First-principles data

rhombohedral ScAlN₂(101̄0) surface in R3̄m, d_slab = 4.4 Å by DFT-PBE -> computed band gap 0.15 eV
tetragonal Ru₂IrCo(100) surface in I4/mmm, d_slab = 5.6 Å by SevenNet-l3i5 (machine-learned potential) -> surface energy 2.97 J/m2
rhombohedral GaAlSb₂(112̄0) surface in R3m, d_slab = 8.6 Å by DFT (LDA) -> electron affinity 4.31 eV
HfSnS2Se2 in Pm, Ti substituting for Hf, 1 in 4 by PET-OMAD-S+D3(BJ) (machine-learned potential) -> substitution energy 0.79 eV